| formula | symmetry | case | method | remark | result |
|---|---|---|---|---|---|
| otherwise clean 2×1 surface of fully strained Si0.5Ge0.5(001) on Si, in-plane strain −2.0% | - | reaction Si2H5* → SiH(SiH3)* + H* (decomposition of an adsorbed fragment; the group's H moves to a surface Si atom that is three or more bonds from its site, and its Si atom bonds to a surface Si atom that is bonded to its site) at the two atoms of one dimer (Si-Si2H5 and Si-H), 2.36 nm² surface cell | transition-state theory on HSE06-D3(BJ)//r2SCAN+rVV10 | r2SCAN+rVV10 missed its lab check on barriers; a lower path may exist; a spin crossing wasn't calculated; a structure isn't fully relaxed; one random arrangement of the alloy | log10 of the rate constant of crossing the barrier in s⁻¹ (400 °C) 3.4; log10 of the rate constant of crossing the barrier in s⁻¹ (600 °C) 5.6; log10 of the rate constant of crossing the barrier in s⁻¹ (800 °C) 6.9; log10 of the rate constant of crossing the barrier in s⁻¹ (1000 °C) 7.9 |
| reaction NiCp(NO)* + H* → Ni(NO)* + CpH* on Al/Ni-terminated NiAl(110) | - | - | rev-vdW-DF2 | the saddle is only one stage's, and another may be higher; DFT didn't follow the whole path | Ni-C distance in the transition state (breaking bond) 3.58 Å; C-H distance in the transition state (forming bond) 1.11 Å; magnitude of the transition state's imaginary frequency (rigid slab) 37 cm-1; net Bader charge on the adsorbate in the transition state -1.84 e; zero-point correction to the forward barrier 0.04 eV |
| MoSi2 | I4/mmm | suspended (110)-oriented film, 0.45 nm in thickness,, 2 ML, T = 300 K, I ∥ [1-1-1] | r2SCAN | not checked against measurements | ballistic conductance per width (Fermi level shifted by -0.2 eV) 5.93 G₀/nm; ballistic conductance per width (Fermi level shifted by -0.1 eV) 5.01 G₀/nm; ballistic conductance per width (Fermi level shifted by +0.1 eV) 3.53 G₀/nm; ballistic conductance per width (Fermi level shifted by +0.2 eV) 3.75 G₀/nm |
| low-cristobalite SiO2(101) carrying 4.9 single (Q³) SiOH groups per 100 Å² | - | reaction O-SiHCl2* + H → O-SiCl2* + H2 (hydrogen abstraction by a radical; following O-H* + SiHCl3 → O-SiHCl2* + HCl; the grafted Si is bonded to one O of the surface), 1.63 nm² supercell | HSE06-D3(BJ)//r2SCAN+rVV10 | - | theoretical gap of the thin slab with its surface states (before the step) 7.79 eV; highest occupied level of the slab (before the step, relative to vacuum) -9.00 eV; lowest unoccupied level of the slab (before the step, relative to vacuum) -1.21 eV; theoretical gap of the thin slab with its surface states (at the transition state) 4.46 eV; theoretical gap of the thin slab with its surface states (after the step, with any gaseous product gone) 3.08 eV; highest occupied level of the slab (after the step, with any gaseous product gone, relative to vacuum) -6.78 eV |
| amorphous Ga-Zn oxide (Ga:Zn = 2:1) | - | O atom (bonded to 2 Ga and 1 Zn; to 2 Ga and 2 Zn without the defect; 2.90 Å from the defect) at interstitial H (charge +1; as a hydroxyl; nearest metals Ga at 2.2 Å, Ga at 2.3 Å, Ga at 2.6 Å, Ga at 2.8 Å and Ga at 3.4 Å) | HSE06 on r2SCAN geometries | such values missed their lab check; a learned potential made the glass | quadrupole coupling C_Q of ¹⁷O 5.67 MHz |
| nitrogen substituting for oxygen in amorphous indium gallium zinc oxide (In:Ga:Zn = 4:1:1) | - | - | r2SCAN | a learned potential made the glass; not checked against measurements, and a related check on crystals missed; a single hole may be bound too weakly | standard deviation over sites of the effective correlation energy U 0.47 eV |
| gaseous RhCl3 | - | name: rhodium trichloride | r2SCAN-D4//ωB97X-D3(BJ) | a ground state's spin is unsure | electronic energy of the triplet relative to the singlet -0.24 eV; electronic energy of the quintet relative to the singlet -0.02 eV |
| m-ZrO2 | - | hydrogen in an interstitial position adjacent to silicon on the zirconium site, charge state -1, C1 symmetry | RPBE at r2SCAN's lattice | - | bond length Si-H (at the defect) 1.409 Å |
| gas-phase dissociative ionization e⁻ + CoCl2(NHMe2) → CoCl(NHMe2)⁺ + Cl + 2 e⁻ | - | - | B2GP-PLYP-D3(BJ)//ωB97X-D3(BJ) | not checked against measurements | thermochemical threshold energy at 0 K 10.75 eV |
| CH3N(CH3)CH2CHCH2* on Ni/Si-terminated NiSi(111) | - | - | detailed balance with unit sticking on optB88-vdW//rev-vdW-DF2 | the same calculation in rev-vdW-DF2 missed its lab check on binding energies | log10 of the desorption rate constant in s⁻¹ (200 °C) -4.4; log10 of the desorption rate constant in s⁻¹ (300 °C) -0.1; log10 of the desorption rate constant in s⁻¹ (400 °C) 2.9 |
| *Al(CH3)2 + *RuCl4 → *Al(CH3)2Cl + *RuCl3 on Al-terminated RuAl(100) | - | - | optB88-vdW//rev-vdW-DF2 | the same calculation in rev-vdW-DF2 missed its lab check | activation barrier from the separately adsorbed reactants 0.10 eV |
| the gas-phase reaction Hf(OMe)4(py) → Hf(OMe)4 + pyridine | - | py: pyridine | ωB97M(2)//PBE0-D3(BJ) | not checked against measurements | bond dissociation enthalpy at 298 K 68.7 kJ/mol |
| SiC | F-43m | in tension along [110], other stresses relaxed | r2SCAN | - | distance between the Si-C neighbours that the load stretches most (at 0% tensile strain) 1.886 Å; distance between the Si-C neighbours that the load stretches most (at 1% tensile strain) 1.894 Å; distance between the Si-C neighbours that the load stretches most (at 2.5% tensile strain) 1.907 Å; distance between the Si-C neighbours that the load stretches most (at 5% tensile strain) 1.930 Å; distance between the Si-C neighbours that the load stretches most (at 7.5% tensile strain) 1.955 Å; distance between the Si-C neighbours that the load stretches most (at 10% tensile strain) 1.980 Å |
| gas-phase dissociative electron attachment e⁻ + Si(nPr)Cl → SiCl + nPr⁻ | - | - | PBE0-D3(BJ)//ωB97X-D3(BJ) | not checked against measurements | thermochemical threshold energy at 0 K 3.04 eV |
| amorphous TiO2 surface bearing 4.1 OH groups per nm² | - | tetrakis(dimethylamido)hafnium adsorbed on a full inhibitor layer of butylphosphonic acid (bound by BuPO3H2 + OH* → PC4H10O3* + H2O; 3.4 per nm²), 1.46 nm² supercell | transition-state theory on HSE06-D3(BJ)//r2SCAN+rVV10 | not checked against measurements; one patch of a glass that a learned potential made; with estimated vibrations | Arrhenius activation energy of molecular desorption (250 °C) 0.94 eV; log10 of the rate constant of molecular desorption in s⁻¹ (150 °C) 7.9; log10 of the rate constant of molecular desorption in s⁻¹ (250 °C) 10.0; log10 of the rate constant of molecular desorption in s⁻¹ (350 °C) 11.5 |
| Ca3Ni7B2 | R-3m | r2SCAN-relaxed structure | LAK + Boltzmann transport with a constant mean free path | not checked against measurements | transverse orbital magnetoresistance Δρ/ρ (averaged over three axes, with field times mean free path at 100 T nm) 3.9 %; transverse orbital magnetoresistance Δρ/ρ (averaged over three axes, with field times mean free path at 1000 T nm) 120 %; longitudinal orbital magnetoresistance Δρ/ρ (averaged over three axes, with field times mean free path at 100 T nm) 2.0 %; longitudinal orbital magnetoresistance Δρ/ρ (averaged over three axes, with field times mean free path at 1000 T nm) 33 % |
| In3AlAs4 | P-43m | silicon in an interstitial position, ordered phase of the alloy | r2SCAN+rVV10 | - | Bader charge of the Si atom (defect charge +2) 0.48 e; Bader charge of the Si atom (defect charge 0) 0.33 e |
| amorphous In-Ga-Zn oxide (In:Ga:Zn = 1:1:4) | - | Ga atom (bonded to 4 O; 3.66 Å from the defect) at an O vacancy holding one H (charge +1; as H on metal; the missing O was bonded to 4 Zn; nearest metals Zn at 2.1 Å, Zn at 2.3 Å, Zn at 2.4 Å, Zn at 2.6 Å and Zn at 3.3 Å) | LAK on r2SCAN geometries | such values missed their lab check; a learned potential made the glass; includes a lasting rearrangement of the glass | quadrupole coupling C_Q of ⁷¹Ga 24.4 MHz |
| amorphous mixed oxide of indium, gallium and zinc in the atomic proportions 10:1:1 | - | In atom (bonded to 6 O; 3.63 Å from the defect) at an O vacancy (charge 0; the missing O was bonded to 3 In; nearest metals In at 1.8 Å, In at 1.8 Å, In at 3.0 Å, In at 3.2 Å and In at 3.5 Å) | LAK on r2SCAN geometries | such values missed their lab check, which had only other elements; a learned potential made the glass | quadrupole coupling C_Q of ¹¹⁵In 116 MHz |
| amorphous mixed oxide of indium, gallium and zinc in the atomic proportions 1:3:6 | - | In atom (neighbours O at 2.09, 2.09, 2.16, 2.24, 2.24 and 2.29 Å; nearest metal Ga at 3.02 Å; 4.97 Å from the defect) at an O vacancy holding one H (charge 0; as H on metal; the missing O was bonded to 1 Ga and 2 Zn; nearest metals Ga at 1.7 Å, Zn at 1.8 Å, Zn at 2.2 Å, Zn at 2.6 Å and Ga at 3.2 Å) | r2SCAN | a learned potential made the glass; this form is never the stable one in HSE06 | net s spin on the atom (in its PAW sphere) 0.003 electrons; net p spin on the atom (in its PAW sphere) 0.002 electrons; net d spin on the atom (in its PAW sphere) 0.001 electrons |
| amorphous In-Ga-Zn oxide (In:Ga:Zn = 1:3:2) | - | O atom (bonded to 1 In, 2 Ga and 1 Zn; 3.83 Å from the defect) at an O vacancy holding one H (charge -1; as H on metal; the missing O was bonded to 1 Ga and 3 Zn; nearest metals Ga at 1.6 Å, Zn at 1.6 Å, Ga at 2.0 Å, Ga at 3.2 Å and Ga at 3.3 Å) | LAK on r2SCAN geometries | such values missed their lab check; a learned potential made the glass; it may ionize in a larger cell; metals trap two of the electrons, and in HSE06 such forms are almost never as stable as charge +1 | quadrupole coupling C_Q of ¹⁷O 3.52 MHz |
| zinc-blende GaAs | F-43m | O on As's site | DD-RSH-CAM | this method missed its lab check | highest stable charge 1 e; lowest stable charge -1 e |
| amorphous ternary oxide containing indium and zinc in a mole ratio of 1 to 3 | - | H atom (of a hydroxyl; nearest O at 0.996 and 1.75 Å; its O has Zn at 1.98 Å (which has 4 O), In at 2.17 Å (5 O), Zn at 2.33 Å (5 O)) at interstitial H (charge +1; as a hydroxyl; nearest metals Zn at 2.5 Å, In at 2.6 Å, Zn at 2.6 Å, Zn at 2.6 Å and Zn at 2.6 Å) | r2SCAN | such values missed their lab check, which had only other elements; a learned potential made the glass | quadrupole coupling C_Q of ²H 0.205 MHz; field-gradient asymmetry η 0.04 |
| gas-phase reaction GeMe3(NEt2) → GeMe3 + NEt2 | - | - | a collision-limit estimate on r2SCAN-D4//PBE0-D3(BJ) | not checked against measurements | log10 of an upper bound on the high-pressure rate constant in s⁻¹ (200 °C) -11.2; log10 of an upper bound on the high-pressure rate constant in s⁻¹ (300 °C) -5.8; log10 of an upper bound on the high-pressure rate constant in s⁻¹ (400 °C) -2.1 |